r²SCAN gives Au1 Ba1 Sn2 Zn1 in I4̄m2, no. 119 an electron occupation of the 5p subshell per barium atom of 6.0, a Ba 5p-band center vs. EF (occupied states) of -13.81 eV, an electron occupation of the 5d subshell per gold atom of 9.7, an Au 5d-band center vs. EF (occupied states) of -4.77 eV, an electron occupation of the 3d subshell per zinc atom of 10 and a Zn 3d-band center vs. EF (occupied states) of -7.57 eV.
r2SCAN+U+rVV10 gives Cl12 Cs4 Cu1 Sb2 in C2/m, no. 12 an electron occupation of the 5p subshell per antimony atom of 2.0, an electron occupation of the 3p subshell per chlorine atom of 5.5 and a Cl 3p-band center vs. VBM (occupied states) of -2.67 eV.